PET-OMat-S (machine-learned potential) predicts that AlInGa2Sb4 (Pm) (superlattice period 1 + 1) has a volume of 31.7 Å^3/atom.